DFT results

According to r²SCAN+rVV10, rock salt Al0.83Sc0.17N with Ga on 16.7% of the cation sites (stress-free, one quasi-random Al32Sc8Ga8N48 cell) has a cell volume per cation of 17.94 Å³.
According to RPBE ΔSCF on r²SCAN+rVV10 geometries, a C atom (bonded to H and 2 C, and to 2 Mo of the surface; one of 4 alike) of intact adsorbed Ru(EtCp)2 on clean Mo(110) surface (adsorption density 0.89 nm⁻²) (remark: not checked against measurements; partly dissociated, with a bond stretched by over 18%) has a C 1s BE shift from Ru(EtCp)2 vapor (reference atom: C bonded to H, 2 C and Ru, with heavy neighbors at 1.43, 1.43 and 2.18 Å), with the work function of the surface before adsorption added of -1.02 eV.
According to ωB97M-V//ωB97X-D3(BJ), the gas-phase dissociative electron attachment e⁻ + Fe(allyl) → Fe + allyl⁻ (remark: not checked against measurements; a ground state's spin is unsure) has a thermochemical threshold E<sub>th</sub>(0 K) of 0.60 eV.
According to HSE06, an Ir interstitial (Ir<sub>i</sub>) in quartz (silica) [P3<sub>2</sub>21, trigonal] (charge +1, spin 1, about C2 symmetry, nucleus: O with 2 Si at 1.61 Å, 3.45 Å from the atom with the most spin, mean of 2 alike) has a ¹⁷O HFC principal value A<sub>ii</sub> (lowest in magnitude) of -0.58 MHz, an oxygen-17 hyperfine interaction tensor eigenvalue with the middle absolute value of -0.59 MHz, an oxygen-17 hyperfine interaction tensor eigenvalue farthest from zero of -2.21 MHz and a core-polarization contribution to the ¹⁷O isotropic hyperfine coupling constant of 0.23 MHz.
According to harmonic transition-state theory on rev-vdW-DF2, the reaction SiCl3N(CH3)2* → SiCl2N(CH3)2* + Cl* on Si-terminated CoSi2(111) (remark: this method missed its lab check on barriers) has a log10 of the rate constant of the forward reaction in s⁻¹ at 200 °C of 2.9, a log10 of the rate constant of the forward reaction in s⁻¹ at 300 °C of 4.4, a log10 of the rate constant of the forward reaction in s⁻¹ at 400 °C of 5.5, a log10 k<sub>b</sub> (s⁻¹ per site, unit coverages) at 300 °C of -3.8 and a common logarithm of the reaction probability per molecule striking the surface from the gas at 300 °C of -8.1.
According to PBEsol on r²SCAN geometries, the I2 stacking fault on (0001) in hexagonal AlN (aluminum nitride) [P6<sub>3</sub>mc, hexagonal] (short repeat cell) (remark: the same calculation in r2SCAN missed its lab check on alloys) has a planar fault energy of 185 mJ/m².
At the r2SCAN level, wurtzite-type GaN with beryllium substituted on 12.5% and hafnium on 12.5% of the cation sites (fully relaxed Ga<sub>36</sub>Be<sub>6</sub>Hf<sub>6</sub>N<sub>48</sub> supercell, one special quasi-random structure) (remark: not checked against measurements) shows a kt² of 7.3 %.
At the r²SCAN-D4//PBE0-D3(BJ) level, the gas-phase reaction SiH2I2 → SiI2 + H2 shows an enthalpy change of the reaction at 298 K of 140.7 kJ/mol.
At the r²SCAN + Landauer transport level, the L1_2-Al<sub>3</sub>Sc Σ5(310)[001] STGB with interstitial O (boundary loaded with 0.95 solute atoms per nm²) (remark: this method missed its lab check on pure metals' clean boundaries; may not be converged) shows an impurity-induced excess boundary resistance (resistance × area) of 0.050 fΩ m², an area-normalized resistance of 1.84 fΩ m², a mean electron reflection probability of 51.6 % and a ballistic Landauer conductance per unit area of 0.2802 ×10¹⁵ S/m².
According to r²SCAN+rVV10//PBE0-D3(BJ), the gas-phase reaction Al(CH3CH(CH2)CH3)2(MeCp) → Al(CH3CH(CH2)CH3)(MeCp)(CH3) + CH3CHCH2 (remark: the same calculation in ωB97M-V missed its lab check on main-group barriers; a bond opens before this saddle, over an unknown barrier) has a transition-state enthalpy relative to reactants at 298 K, one step of 152.8 kJ/mol.
According to r²SCAN-D4//PBE0-D3(BJ), the gas-phase reaction SbH2(NH2) → SbH + NH3 (remark: not checked against measurements; the products need a change of spin) has a H<sub>TS</sub> − H<sub>reactants</sub> at 298 K, single step of 176.7 kJ/mol.
At the HSE06 level, a C–Au defect pair (C<sub>i</sub>–Au<sub>Si</sub>) in Si (silicon) (charge -2, spin 1/2, about Cs symmetry, nucleus: Si with 4 Si at 2.33 to 2.37 Å, 3.29 Å from the atom with the most spin, mean of 2 alike) (remark: the isotropic part lacks core polarization) shows an isotropic hyperfine constant a(²⁹Si) of -70.3 MHz and a b(²⁹Si) (A∥ = a + 2b) of -6.06 MHz.